Simulation summary

Calculations on a neutral Ba vacancy (site 1 of 2) in KBa2TlI6 [R3] (30-atom cell, from the pure elements) with PET-OMat-S (machine-learned potential) yield a defect formation energy of 6.45 eV.
Calculations on Co5 Mn1 Pt4 [No. 83] with N12 yield a net moment of 1.25 μB/atom.
With WC, we obtain for a V(Mg)^0 center in Ba1 F1 Mg1 P1 [No. 129] (supercell of 64 atoms) a net spin moment of the cell of 1.992 μB and a largest spin moment on one atom of 0.297 μB.
Calculations on a slab model of the (110) surface of Fr2 Se1 (approximately 15 Å thick, with Cs on the outermost Fr sites) with r²SCAN yield an ionization energy of 3.17 eV.
With GGA-PBEsol, we obtain for a Pd(In) center in rock-salt InP (1-in-16 replacement) a density of states within about 0.4 eV of the Fermi level of 0.456 states/eV per atom.
Calculations on a V(Ni)^0 center in Ca1 Ga2 Ni2 [No. 139] (supercell of 25 atoms) with BEEF-vdW yield a density of states within about 0.4 eV of the Fermi level of 0.588 states/eV per atom.
With SG4, we obtain for Ge1 La1 P1 Ru2 [No. 107] (remark: doubtful: it includes the strain energy of another functional's geometry) an energy of formation of -0.94 eV/atom.
With PBEsol+U, we obtain for a Co(Bi) center in Bi2 O9 Si3 [No. 176] (1-in-4 replacement) a net spin moment of the cell of 4 μB and a largest spin moment on one atom of 3.038 μB.
With MACE-MPA-0 (machine-learned potential), we obtain for the (110) surface of Ru3RhAl4 [P4/mmm] (4.2 Å film) a surface energy of 2.24 J/m2.
Calculations on Ge1 Ir1 Mg1 (100) [No. 129] (8.2 Å slab) with BLYP yield a density of states within about 0.2 eV of the Fermi level of 0.431 states/eV per atom.
With GGA-PBEsol, we obtain for Mg4 Pt3 [No. 166] an elastic constant C33 of 148.3 GPa, an elastic constant C44 of 36.58 GPa, a Poisson's ratio (Hill average) of 0.328, a longitudinal speed of sound in a polycrystal of 4.034 km/s, a transverse speed of sound in a polycrystal of 2.040 km/s and an elastic Debye temperature of 263.5 K.
Calculations on As substituting for Te in RbAuTe [P63/mmc] (1 in 8) with r²SCAN yield a lattice constant a of 4.671 Å, a lattice constant c of 10.60 Å, a mean distance from the doped site to its 3 nearest neighbours of 2.485 Å and a change in volume per atom of -1.480 %.